Calculated properties

Task: estimate the DFT (r2SCAN) result for C substituting for N in sinoite (Si2N2O) (charge -1, C1 symmetry, atom: the defect's C, with 3 Si as neighbours).
Answer: on-site force constant (stiffest axis, with all other atoms held) 47.4 eV/Å², on-site force constant (middle axis, with all other atoms held) 44.4 eV/Å² and on-site force constant (softest axis, with all other atoms held) 7.52 eV/Å²

Q: What does DFT (r2SCAN) give for a recoiling Si atom in SiC in P6_3mc (4H polytype, single trajectory of a 24.8 eV PKA on one of the inequivalent sites, coordinated by 4 C, 192-atom supercell at 0 K, recoil direction about 3° from [10-10] and 17° from the direction to a bonded neighbor, impact parameter 0.5 Å with the C atom 1.8 Å ahead) (remark: not checked against measurements)?
A: The potential energy over the perfect crystal's (at the trajectory's highest frame) is 21.50 eV.

Task: estimate the harmonic transition-state theory on RPBE//rev-vdW-DF2 result for the decomposition of surface-bound CF4 to surface-bound CF3 and fluorine adatom on Rh(211).
Answer: log10 of the forward rate constant in s⁻¹ (200 °C) -2.5, log10 of the forward rate constant in s⁻¹ (300 °C) 0.3, log10 of the forward rate constant in s⁻¹ (400 °C) 2.3, log10 of the backward rate constant in s⁻¹ (300 °C, per site at unit coverages) -4.0 and log10 of the reaction probability per collision from the gas (300 °C) -15.3

Q: What does rev-vdW-DF2 give for H2O/Ru(0001), clean surface (adsorbed as the whole molecule, 0.99 per square nanometre) (remark: the same calculation in r2SCAN+rVV10 missed its lab check)?
A: The adsorption energy (negative if bound) is -0.61 eV.

Q: What does HISS give for near-interface oxygen vacancy in a-Al2O3/a-InGaZnO4 (2.5 Å into the amorphous InGaZnO4 from interface 2, total charge +2, reaction: H in the O vacancy + H on a nearby anion → the vacancy + H2) (remark: one path at one site in one model; an end point may not be fully relaxed; the reactants have a lower arrangement; not checked against measurements)?
A: The forward barrier is 1.11 eV and the reaction energy (final less initial state) is 0.46 eV.

Task: estimate the optB88-vdW//r2SCAN+rVV10 result for the reaction O-H* + HfCl4 → O-HfCl3* + HCl at a full inhibitor layer of butanethiol (bound by BuSH + OH* → C4H9S* + H2O; 3.0 per nm²), less one molecule per cell, on hydroxylated m-ZrO2(-111), bridging OH coverage 4.5 nm⁻² (surface cell area 1.33 nm²) (remark: not checked against measurements).
Answer: reaction energy (from the separated reactants to the separated products) -1.19 eV

Q: What does DFT (PBEsol) give for LiCu2Sn in P6_3/mmc (after r2SCAN structural relaxation)?
A: The product ρλ of resistivity and mean free path (constant mean free path, along a) is 13.7 ×10⁻¹⁶ Ω m², the product ρλ of resistivity and mean free path (constant mean free path, along c) is 12.6 ×10⁻¹⁶ Ω m² and the product ρλ of resistivity and mean free path (constant mean free path, from the conductivity's mean over directions) is 13.4 ×10⁻¹⁶ Ω m².

Q: What does PW6B95-D3(BJ)//ωB97X-D3(BJ) give for the reactant complex of the gas-phase oxygen transfer Ir(EtCp) + N2O → IrO(EtCp) + N2 (spin multiplicity 3) (remark: not checked against measurements; strong spin-orbit coupling is left out)?
A: The enthalpy at 298 K relative to the separated reactants is -132.0 kJ/mol.

Q: What does B2GP-PLYP-D3(BJ)//ωB97X-D3(BJ) give for the gas-phase ion-pair formation e⁻ + EtSH → C2H5⁺ + SH⁻ + e⁻ (parent molecule: ethanethiol) (remark: not checked against measurements)?
A: The thermochemical threshold energy at 0 K is 8.93 eV.

Q: What does r2SCAN ΔSCF give for an O atom (neighbours Ga at 1.86 Å (which has 4 O), Ga at 1.87 Å (4 O), In at 2.18 Å (6 O)) in amorphous In-Ga-Zn-O (In:Ga:Zn = 4:2:3) (defect-free, melt-quenched sample 3) (remark: not checked against measurements; a learned potential made the glass)?
A: The core-level O 1s binding-energy shift (relative to its element's mean in the defect-free film) is 0.26 eV.

Task: estimate the r2SCAN+rVV10 result for a free-standing brookite TiO2 nanosheet with (100) faces and 6 cation layers (Miller indices refer to a 9.2 × 5.4 × 5.1 Å cell, 1 O per 28 Å² cell on each surface replaced by 2 F each) (remark: not checked against measurements).
Answer: surface stress along the cell's 5.12 Å edge (positive if tensile) -2.09 N/m, surface stress perpendicular to the cell's 5.12 Å edge (positive if tensile) -0.94 N/m and magnitude of the shear surface stress along the cell's 5.12 Å edge 0.00 N/m

Q: What does DFT (r2SCAN) give for an extra Ru atom in amorphous InGaZnO4 (charge +4, mean over cells) (remark: not checked against measurements; a learned potential made the glass; a lower path may be missing)?
A: The barrier to migrate 10 Å from its lowest site is 4.67 eV.

Task: estimate the r2SCAN ΔSCF on HSE06 geometries result for an O atom (bonded to 1 Si at 1.66 Å and 2 Hf at 2.16 to 2.35 Å; 3.1 Å from the defect's centre; 0.4 Å into the monoclinic HfO2 from the interface) at an O vacancy (charge +2; 1.8 Å into the monoclinic HfO2 from the interface) in a stack of m-HfO2(001) on a-SiO2 (remark: atoms' shifts narrowly missed their lab check; one small model of the interface; atoms move off their sites).
Answer: core-level O 1s binding-energy shift (relative to the same atom without the defect) 0.51 eV

Q: What does ωB97M-V//ωB97X-D3(BJ) give for the gas-phase dissociation AlMe(acac)⁺ → AlMe + acac⁺ (rearranged) (acac: acetylacetonato) (remark: not checked against measurements)?
A: The dissociation energy at 0 K is 7.41 eV.

Task: estimate the HSE06 on r2SCAN geometries result for an O atom (bonded to 3 In and 1 Zn; 2.65 Å from the defect) at an O vacancy (charge 0; the missing O was bonded to 2 In and 2 Zn; nearest metals Zn at 1.7 Å, Zn at 1.8 Å, In at 2.4 Å, In at 2.7 Å and Zn at 2.7 Å) in amorphous In-Ga-Zn oxide (In:Ga:Zn = 5:1:3) (remark: such values missed their lab check; a learned potential made the glass; the sign means little, as η is near 1).
Answer: quadrupole coupling C_Q of ¹⁷O -1.72 MHz

Task: estimate the DLPNO-CCSD(T)/CBS//B3LYP-D4 plus ωB97M-V/SMD solvation with no outer waters result for the aqueous equilibrium [SiO2(OH)2]²⁻ + C4H6O6 ⇌ [Si(C4H3O6)(OH)3]²⁻ + H2O (ligand, in any protonation state: L-tartrate) (remark: not checked against measurements, and ωB97M-V/SMD's mean absolute error on binding constants is 8.1 log units).
Answer: log10 of the equilibrium constant at 25 °C 30.2

Task: estimate the detailed balance with unit sticking on optB88-vdW//rev-vdW-DF2 result for AlH2(acac) adsorbed on Al-terminated θ-CuAl2(001) (acac: acetylacetonate) (remark: the same calculation in rev-vdW-DF2 missed its lab check on binding energies; the surface itself rearranges).
Answer: log10 of the desorption rate constant in s⁻¹ (200 °C) -5.5, log10 of the desorption rate constant in s⁻¹ (300 °C) -1.1 and log10 of the desorption rate constant in s⁻¹ (400 °C) 2.0

Task: estimate the CCSD(T)//PBE0-D3(BJ) result for the gas-phase reaction PI → P + I.
Answer: bond dissociation enthalpy at 298 K 196.2 kJ/mol

Q: What does RPBE//r2SCAN+rVV10 give for the reaction Sc* + 3 F* + 2 CH4(g) → Sc vacancy + ScF(CH3)2(g) + 2 HF(g) at a top Sc atom (originally bonded to 6 F) on ScF3(100) at its sixfold site (1.62 nm² cell) (remark: r2SCAN+rVV10 missed its lab check on which materials etch; includes a rearrangement of the surface; the vacancy's form may be peculiar to r2SCAN+rVV10)?
A: The overall reaction energy per atom removed is 9.42 eV.

Task: estimate the DFT (r2SCAN) result for Si diffusion by exchange with a vacancy in Ta2N in P-31m (substitutional on the Ta site, paired with V_Ta).
Answer: Bader charge of Si (in the lowest state) 0.13 e, magnetic moment of Si (in the lowest state) 0.0 μB, relaxation volume (in the lowest state) -3.7 Å³ and shortest Si-N distance (in the lowest state) 1.87 Å

Q: What does DFT (PBEsol) give for zinc-blende Al0.67Sc0.33N doped with 18.8% Be on the cation sublattice and compensated by 6.25% vacancies on the N sublattice (unstressed, disorder represented by a single Al23Sc16Be9N45 quasirandom cell) (remark: not checked against measurements)?
A: The energy relative to the wurtzite phase is 103.0 meV per formula unit.

Task: estimate the transition-state theory with Eckart tunneling on CCSD(T)//ωB97X-D3(BJ) result for the gas-phase reaction SiHCl3 + CH3CH(CH3)OH → SiHCl2OCH(CH3)2 + HCl (remark: the same calculation in ωB97M-V missed its lab check on rates).
Answer: log10 of the rate constant in cm³ molecule⁻¹ s⁻¹ (100 °C, high-pressure limit) -22.1, log10 of the rate constant in cm³ molecule⁻¹ s⁻¹ (200 °C, high-pressure limit) -20.7, log10 of the rate constant in cm³ molecule⁻¹ s⁻¹ (300 °C, high-pressure limit) -19.8 and log10 of the rate constant in cm³ molecule⁻¹ s⁻¹ (400 °C, high-pressure limit) -19.2

Task: estimate the PBE0-D3(BJ) result for gaseous Ca(triaz)2 (triaz: 1,3-diisopropyltriazenido).
Answer: Ca-N distance (centre to ligand) 2.328 Å, intrinsic atomic orbital charge on the central Ca 1.63 e and Bader charge on the central Ca 1.61 e

Q: What does HSE06 on r2SCAN geometries give for an In atom (bonded to 6 O; 3.98 Å from the defect) at interstitial H (charge +1; as a hydroxyl; nearest metals Zn at 2.3 Å, In at 2.7 Å, In at 2.7 Å, In at 2.8 Å and Zn at 3.0 Å) in amorphous InGaZnO4 quenched at 3 K/ps (remark: such values missed their lab check, which had only other elements; a learned potential made the glass)?
A: The quadrupole coupling C_Q of ¹¹⁵In is 193 MHz.

Q: What does PBE0-D3(BJ) give for gaseous SnF4(OMe2)?
A: The dipole moment is 6.20 D, the HOMO energy is -9.66 eV, the calculated HOMO-LUMO gap is 7.38 eV, the zero-point energy is 238.6 kJ/mol, the standard entropy at 298 K is 441 J/(mol K) and the harmonic wavenumber of the strongest infrared band is 649 cm-1.

Task: estimate the B3LYP-D4/C-PCM result for the fourth transition state in the aqueous cleavage of the Si-N bond of Si(NHSiH3)2F-NHSiH3 (a cluster model of silicon nitride) by F⁻ (3 further explicit waters, etchant at 1 mol/L, associative path; at this point: Si-N breaks).
Answer: Si-N distance (bond to the leaving group) 2.474 Å and magnitude of the imaginary frequency 85 cm-1

Q: What does CCSD(T)//ωB97X-D3(BJ) give for the gas-phase dissociative ionization e⁻ + NMe → N⁺ + CH3 + 2 e⁻ (remark: not checked against measurements)?
A: The thermochemical threshold energy at 0 K is 17.50 eV.

Q: What does r2SCAN ΔSCF on r2SCAN+rVV10 geometries give for a C atom (in C7H10Pt; bonded to 3 C and Pt) of reacted Pt(MeCp)Me3 (split into C7H10Pt (on Co) and 2 × CH3 (on Co)) on bare Co(0001) surface (surface concentration Γ = 1.19 nm⁻²) (remark: not checked against measurements; other products may be lower)?
A: The core-level C 1s binding-energy shift (relative to C bonded to 3 C and Pt in gaseous Pt(MeCp)Me3, after adding the adsorbate-free surface's work function) is -1.30 eV, the initial-state part of the C 1s shift (relative to C bonded to 3 C and Pt in gaseous Pt(MeCp)Me3, after adding the adsorbate-free surface's work function) is 1.03 eV and the final-state (screening) part of the C 1s shift (relative to C bonded to 3 C and Pt in gaseous Pt(MeCp)Me3, after adding the adsorbate-free surface's work function) is -2.33 eV.

Task: estimate the r2SCAN+rVV10 result for the reaction C4H12NOSi* + H2 → C4H13NOSi + H* at a full inhibitor layer of bis(dimethylamino)dimethylsilane (bound by SiMe2(NMe2)2 + H* → SiC4H12N* + C2H7N; 3.1 per nm²) on a-Ta2O5 (4.7 OH/nm²) (surface cell area 1.27 nm²) (remark: one patch of a glass that a learned potential made; the slab has a lower form).
Answer: length of the new H-Ta bond in the product 1.95 Å

Q: What does optB88-vdW//rev-vdW-DF2 give for CH3CH2I adsorbed on Ir(111) precovered with 1.9 hfac per nm² (1.61 nm² cell, hfac: hexafluoroacetylacetonate) (remark: the same calculation in rev-vdW-DF2 missed its lab check on clean surfaces; the clean surface's cell may differ in width)?
A: The change in adsorption energy from the clean surface (positive if weaker) is -0.23 eV.

Task: estimate the scalar-relativistic r2SCAN result for a free pair of neutral beryllium and zinc atoms (lowest-energy electronic solution found, interaction potential in units of the bare nucleus–nucleus Coulomb energy) (remark: not checked against measurements).
Answer: screening function (0.35 Å apart) 0.138, screening function (0.4 Å apart) 0.114, screening function (0.45 Å apart) 0.0948, screening function (0.5 Å apart) 0.0789, screening function (0.6 Å apart) 0.0538 and screening function (0.7 Å apart) 0.0366

Task: estimate the ωB97X-D3(BJ) result for gaseous HfCl2(NEt2) (name: dichloro(diethylamido)hafnium).
Answer: shortest Hf-Cl distance (center to ligand) 2.351 Å, longest Hf-Cl distance (center to ligand) 2.363 Å, Hf-N distance 1.996 Å, Cl-Hf-Cl angle 122 degrees, smallest Cl-Hf-N angle 117 degrees and largest Cl-Hf-N angle 120 degrees